Simulation summary

Within rVV10, Ga₂In₂S₃Se [R3m, no. 160] (+1% biaxial strain in the (0001) plane) (remark: without LO-TO splitting) is found to have a highest phonon wavenumber at q = 0 (without LO–TO splitting) of 293 cm⁻¹.